We ran rev-vdW-DF2 on MoO$_{2}$(NH$_{2}$)Cl bound to the (001) face of β-Mo$_{2}$N terminated by both molybdenum and nitrogen and found that its minimum Mo(ads)-Mo(surf) bond distance is 2.69 angstrom, its nearest surface Mo distance from adsorbate Cl is 2.48 angstrom, its nearest surface Mo distance from adsorbate N is 2.16 angstrom, its nearest surface Mo distance from adsorbate O is 1.99 angstrom, its Mo–Cl bond distance in the adsorbate is 2.52 angstrom and its Mo–N bond distance in the adsorbate is 2.17 angstrom.

When adsorbed MoCl on Mo(110) is calculated with rev-vdW-DF2, the minimum Mo(ads)-Mo(surf) bond distance is 2.40 angstrom, the nearest surface Mo distance from adsorbate Cl is 2.52 angstrom and the Mo–Cl bond distance in the adsorbate is 2.46 angstrom.